crystal; space group; method; Debye temperature Θ_D from the average sound velocity [K]
Co5 Fe1 Mn2; I4/mmm; MACE-MPA-0 (machine-learned potential); 439.5